| formula | system | functional | remark | log10 of the site-normalized net reaction rate in s⁻¹ at 150 °C, with competing channels neglected | log10 of the site-normalized net reaction rate in s⁻¹ at 250 °C, with competing channels neglected | log10 of the site-normalized net reaction rate in s⁻¹ at 350 °C, with competing channels neglected | log10 of the site-normalized net reaction rate in s⁻¹ at 450 °C, with competing channels neglected |
|---|---|---|---|---|---|---|---|
| a-SiO2 slab with 4.1 surface OH per nm² | reaction O-H* + Si(NCO)4 → O-Si(NCO)3* + HNCO, at a gas pressure of 10 Pa, in a 1.45 nm² simulation cell | transition-state theory on ωB97M-V//r2SCAN+rVV10 | r2SCAN+rVV10 missed its lab check on sticking probabilities; one patch of a glass that a learned potential made; the adsorbed and transition states count from slightly different forms of the surface; the slab has a lower form | -7.3 | -6.7 | -6.2 | -5.8 |
| a-Al2O3 slab with 7.2 surface OH per nm² | reaction OH* + ethanedithiol → C2H5S2* + H2O (ethanedithiol = 1,2-ethanedithiol), at a gas pressure of 10 Pa, in a 1.11 nm² simulation cell | transition-state theory on rev-vdW-DF2//r2SCAN+rVV10 | this method missed its lab check on sticking probabilities; one patch of a glass that a learned potential made; the slab has a lower form | 1.8 | 1.0 | 0.5 | 0.1 |